Simulation summary

With PBE+D3(BJ), we obtain for tetragonal CuI (uniaxially strained by -1% along [110]) a strain energy E_s of 0.019 meV per atom and a uniaxial tensile stress (negative in compression) of -0.032 GPa.

Calculations on TlAlSSe (R3m) (+1.5% biaxial strain in the (0001) plane) with r2SCAN meta-GGA yield a strain energy E_s of 3.653 meV per atom and an average in-plane stress (σ_xx + σ_yy)/2 (tensile > 0) of 1.776 GPa.

Calculations on CdI2-type MgI2 ((0001) in-plane biaxial strain of -1.2%) with CHGNet 0.3.0+D3(BJ) (machine-learned potential) yield a strain energy E_s of 0.970 meV per atom and an average in-plane stress (σ_xx + σ_yy)/2 (tensile > 0) of -0.420 GPa.

With DFT (PBEsol), we obtain for rhombohedral Au4 Bi1 In1 (R3) ((0001) in-plane biaxial strain of -1.5%) (remark: doubtful) a strain energy E_s of 3.963 meV per atom.

With Stillinger-Weber (force field), we obtain for Hg4Zn2Se3Te3 (Pm) (+3% biaxial strain in the (100) plane, other dimensions held) a strain energy E_s of 18.28 meV per atom and an average in-plane stress (σ_xx + σ_yy)/2 (tensile > 0) of 3.237 GPa.

Calculations on trigonal Al1 As1 Ga2 Li2 (P3m1) ((10-10) in-plane biaxial strain of +3%) with PET-OMat-S (machine-learned potential) yield a strain energy E_s of 8.655 meV per atom and an average in-plane stress (σ_xx + σ_yy)/2 (tensile > 0) of 2.480 GPa.

Calculations on AuBr (P42/ncm) (+1.6% biaxial strain in the (001) plane, other dimensions held) with rev-vdW-DF2 yield a strain energy E_s of 2.200 meV per atom and an average in-plane stress (σ_xx + σ_yy)/2 (tensile > 0) of 0.738 GPa.

With MACE-MPA-0 (machine-learned potential), we obtain for Ba2SrTi3O9 (P4/mmm) (+1% uniaxial strain along [001]) a strain energy E_s of 0.896 meV per atom and a uniaxial tensile stress (negative in compression) of 2.209 GPa.

With DFT (PBEsol), we obtain for rhombohedral Al3 Ga1 O6 (R3) ((11-20) in-plane biaxial strain of +0.75%) a strain energy E_s of 1.282 meV per atom and an average in-plane stress (σ_xx + σ_yy)/2 (tensile > 0) of 3.408 GPa.

With SevenNet-l3i5 (machine-learned potential), we obtain for tetragonal Al2 N7 Sc4 Y1 (I4mm) ((100) in-plane biaxial strain of -1.6%) a strain energy E_s of 6.754 meV per atom and an average in-plane stress (σ_xx + σ_yy)/2 (tensile > 0) of -6.191 GPa.

Calculations on monoclinic Ge2 S1 Se3 (C2) (biaxially strained by +2.4% in the (001) plane, cell otherwise fixed) with DFT (PBEsol) yield a strain energy E_s of 4.335 meV per atom and an average in-plane stress (σ_xx + σ_yy)/2 (tensile > 0) of 1.138 GPa.

With DFT (PBEsol), we obtain for trigonal Al1 Ga5 In2 P8 (P3m1) (uniaxially strained by +1% along [1-100]) a strain energy E_s of 0.739 meV per atom and a uniaxial tensile stress (negative in compression) of 1.182 GPa.

With PBE+D3(BJ), we obtain for monoclinic In2 S1 Se1 (Pm) (uniaxially strained by -3% along [100]) a strain energy E_s of 4.544 meV per atom and a uniaxial tensile stress (negative in compression) of -1.708 GPa.

With DFT (PBEsol), we obtain for a sheet of GeSb2STe3 (-1.6% uniaxial strain along a shortest lattice vector) a strain energy E_s of 1.791 meV per atom and a σ_2D (uniaxial, tensile positive) of -1.567 N/m.

With DFT (PBEsol), we obtain for In3GaTe4 (I422) (-2.4% uniaxial strain along [001]) a strain energy E_s of 3.244 meV per atom and a uniaxial tensile stress (negative in compression) of -1.459 GPa.

With BKS (force field), we obtain for SiO2 (P6222) (-1.5% biaxial strain in the (10-10) plane) a strain energy E_s of 4.507 meV per atom and an average in-plane stress (σ_xx + σ_yy)/2 (tensile > 0) of -3.484 GPa.